dissociative ionization of gaseous C2N2 into NCC + N⁺ + 2 e⁻ by electron impact, parent molecule: cyanogen | r2SCAN-D4//ωB97X-D3(BJ) | 0 K thermochemical limit for the reaction: 23.25 eV